Compound  Space group  System  Theory  Remark  Result
Cd4SSe2Te  R3m  +2% biaxial strain in the (10-10) plane, other dimensions held  r2SCAN  -  average distance from each atom to its closest neighbor 2.670 Å; shortest center-to-vertex distance in the Cd coordination polyhedron 2.571 Å; longest Cd–neighbour distance in the first coordination sphere 2.875 Å
Cd3GeN  Pm-3m  -  PET-MAD-S 1.6 (machine-learned potential)  -  Hill-averaged shear modulus G_H 15.60 GPa; VRH Young's modulus 44.03 GPa; elastic stiffness coefficient c11 102.7 GPa; elastic stiffness coefficient c12 73.17 GPa; elastic stiffness coefficient c44 16.17 GPa; Poisson's ratio ν_H in the Hill approximation 0.412
AgAl3Ti2  Cmmm  -  HISS  -  calculated energy gap 0.00 eV
Mo3O12W  P1  -1.5% biaxial strain in the (001) plane  HISS+SOC  -  calculated smallest valence-to-conduction band gap at the same k-point 3.606 eV; total energy per atom referenced to zero strain 1.315 meV per atom; mean in-plane stress (negative in compression) -1.088 GPa
Cu2MgSSeSiTe2  Cm  -  MACE-MPA-0 (machine-learned potential)  -  atomic volume 24.4 Å³ per atom
Ag2GeMoN4  I-4  -  PBEsol  doubtful: two programs disagree under PBEsol  ΔE_f 0.13 eV per atom
CdLaMgSc  F-43m  -  r2SCAN  without LO-TO splitting  top zone-centre optical mode 211 cm^-1
BrHSTl2  P2_1/m  -  r2SCAN  -  atomic volume 27.2 Å³ per atom
Pd3Ag3Sn2  P-6m2  -  SevenNet-l3i5 (machine-learned potential)  -  Hill-averaged shear modulus G_H 25.05 GPa; VRH Young's modulus 69.99 GPa; elastic stiffness coefficient c11 152.6 GPa; elastic stiffness coefficient c12 96.73 GPa; elastic stiffness coefficient c13 90.60 GPa; elastic stiffness coefficient c33 160.3 GPa
Cd3STe2  P3m1  -  PBEsol  -  ΔE_f -0.43 eV per atom
AlInSe2  R3m  -  PET-OMAD-S (machine-learned potential)  without LO-TO splitting  top zone-centre optical mode 340 cm^-1
La2O6SnTi  P2_1/c  -  PBEsol  -  ΔE_f -2.88 eV per atom
GaAl2B2N5  Cm  -  LDA  -  atomic volume 8.4 Å³ per atom
NbRh3  Pm-3m  -  MACE-MPA-0 (machine-learned potential)  -  frequency of the lowest Γ-point optical mode (negative values denote imaginary frequencies) 122.8 cm^-1
C4HfSiTi2  P3m1  -0.8% biaxial strain in the (0001) plane  PET-OMat-S+D3(BJ) (machine-learned potential)  -  atomic volume 12.8 Å³ per atom
Al2CuIrMo2  F222  -  PBEsol  -  electronic density of states near the Fermi level (within about 0.2 eV) 0.440 states/eV per atom; Hill-averaged shear modulus G_H 60.24 GPa; VRH Young's modulus 164.9 GPa; polarization-averaged intraband plasma energy 3.642 eV; product of resistivity and electron mean free path, averaged over directions 16.82 10⁻¹⁶ Ω m²; Poisson's ratio ν_H in the Hill approximation 0.368